r²SCAN gives the point defect Zn_In in trigonal ordered In0.5Ga0.5Sb in No. 156 (sublattice concentration 1/9) a calculated gap between the highest occupied and lowest unoccupied levels of 0.000 eV.